Simulation summary

When the C–C complex (CO–CO) in monoclinic ZrO2 (charge -1, spin 1/2, on the O site with 4 Zr at a mean 2.21 Å and the O site with 3 Zr at a mean 2.09 Å, about C1 symmetry, nucleus: Zr with 6 O at 2.03 to 2.51 Å and 1 C at 2.26 Å, 2.26 Å from the atom with the most spin) is calculated with HSE06 (remark: not checked against measurements; this charge is never the stable one), the quadrupole coupling eQVzz/h of ⁹¹Zr is 38.5 MHz and the field-gradient asymmetry η is 0.42.

When the Ga–Ga complex (GaHf–GaHf) in ordered Hf0.5Zr0.5O2 in Pc, No. 7 (polar orthorhombic phase, Hf and Zr in alternate (001) planes, charge -1, spin 1/2, about C1 symmetry, nucleus: Zr with 7 O at 2.03 to 2.29 Å, 2.19 Å from the atom with the most spin) is calculated with PBEsol on HSE06 geometries (remark: this charge is never the stable one; the sign means little, as η is near 1), the quadrupole coupling eQVzz/h of ⁹¹Zr is 27.1 MHz.